Calculated properties

Task: estimate the an optimally tuned hybrid (PBE-based) result for AgCu2TaTe4 [P-42m].
Answer: tuned amount of Fock exchange in the short range 25.2 % and ⟨r²⟩ − ⟨r⟩² of the Wannier function used for tuning 3.54 Å²

Q: What does an optimally tuned hybrid (PBE-based) give for α-GeSe?
A: The tuned amount of Fock exchange in the short range is 24.2 % and the ⟨r²⟩ − ⟨r⟩² of the Wannier function used for tuning is 3.00 Å².

Task: estimate the an optimally tuned hybrid (PBE-based) result for GaAl5O9 [P3c1].
Answer: tuned amount of Fock exchange in the short range 34.1 % and ⟨r²⟩ − ⟨r⟩² of the Wannier function used for tuning 0.84 Å²

Task: estimate the an optimally tuned hybrid (PBE-based) result for K2VSbSe2S3 [P21/m].
Answer: tuned amount of Fock exchange in the short range 32.6 % and ⟨r²⟩ − ⟨r⟩² of the Wannier function used for tuning 2.17 Å²

Q: What does an optimally tuned hybrid (PBE-based) give for Tl4Sr3O5 [P21/m]?
A: The tuned amount of Fock exchange in the short range is 19.7 % and the ⟨r²⟩ − ⟨r⟩² of the Wannier function used for tuning is 3.60 Å².

Q: What does an optimally tuned hybrid (PBE-based) give for Li3Ba4CuP4 [P63/mmc]?
A: The tuned amount of Fock exchange in the short range is 27.5 % and the ⟨r²⟩ − ⟨r⟩² of the Wannier function used for tuning is 3.55 Å².

Task: estimate the an optimally tuned hybrid (PBE-based) result for InAsO4 [Pnma].
Answer: tuned amount of Fock exchange in the short range 28.6 % and ⟨r²⟩ − ⟨r⟩² of the Wannier function used for tuning 0.95 Å²

Q: What does an optimally tuned hybrid (PBE-based) give for HgF2·H2O [P21/c]?
A: The tuned amount of Fock exchange in the short range is 35.6 % and the ⟨r²⟩ − ⟨r⟩² of the Wannier function used for tuning is 0.60 Å².

Q: What does an optimally tuned hybrid (PBE-based) give for Li2SiTeSe2 [Cmc21]?
A: The tuned amount of Fock exchange in the short range is 35.3 % and the ⟨r²⟩ − ⟨r⟩² of the Wannier function used for tuning is 2.55 Å².

Task: estimate the an optimally tuned hybrid (PBE-based) result for Sb4Se3S3 [Pmc21].
Answer: tuned amount of Fock exchange in the short range 19.6 % and ⟨r²⟩ − ⟨r⟩² of the Wannier function used for tuning 2.97 Å²

Task: estimate the an optimally tuned hybrid (PBE-based) result for Ba2In2O5 [Ima2].
Answer: tuned amount of Fock exchange in the short range 22.9 % and ⟨r²⟩ − ⟨r⟩² of the Wannier function used for tuning 1.53 Å²

Task: estimate the an optimally tuned hybrid (PBE-based) result for LiAg2CuSi2S6 [Pc].
Answer: tuned amount of Fock exchange in the short range 38.2 % and ⟨r²⟩ − ⟨r⟩² of the Wannier function used for tuning 2.03 Å²